Within r2SCAN meta-GGA, monoclinic zirconium palladium antimonide (Zr3Pd4Sb4) (#6) is found to have a theoretical band gap with spin-orbit coupling of 0.00 eV.

triclinic gadolinium osmium oxide (Gd3Os2O10) (#2) was studied in r2SCAN meta-GGA, where its theoretical band gap with spin-orbit coupling equals 0.00 eV.

Within r2SCAN meta-GGA, orthorhombic Sc-Hf-Zr compound ScHf5Zr2 (#42) is found to have a theoretical band gap with spin-orbit coupling of 0.00 eV.

Within HSE06 hybrid DFT, hexagonal strontium molybdenum telluride (SrMo6Te6) (#174) is found to have a theoretical band gap with spin-orbit coupling of 0.00 eV.

NiCo2MnTe6 (R3) was studied in r2SCAN meta-GGA, where its theoretical band gap with spin-orbit coupling equals 0.00 eV.

Within r2SCAN+rVV10, rhombohedral yttrium ruthenium iodide (Y7RuI12) (#148) is found to have a theoretical band gap with spin-orbit coupling of 0.00 eV.

Within HSE06 hybrid DFT, tetragonal strontium silver bismuth antimonide (Sr2Ag4BiSb3) (#115) is found to have a theoretical band gap with spin-orbit coupling of 0.00 eV.

rhombohedral strontium platinum gallium boride (Sr2Pt6GaB) (#166) was studied in r2SCAN meta-GGA, where its theoretical band gap with spin-orbit coupling equals 0.00 eV.

orthorhombic La-Pd-Pt compound La2Pd5Pt5 (#47) was studied in r2SCAN meta-GGA, where its theoretical band gap with spin-orbit coupling equals 0.00 eV.

Within r2SCAN meta-GGA, tetragonal Ti-Pd-Au compound Ti3Pd3Au2 (#123) is found to have a theoretical band gap with spin-orbit coupling of 0.00 eV.

Within r2SCAN meta-GGA, tetragonal neodymium platinum silicide (NdPt2Si2) (#129) (remark: 4f levels left out) is found to have a theoretical band gap with spin-orbit coupling of 0.00 eV.

Within r2SCAN meta-GGA, rhombohedral Sr-Ca-Pt compound SrCa2Pt9 (#166) is found to have a theoretical band gap with spin-orbit coupling of 0.00 eV.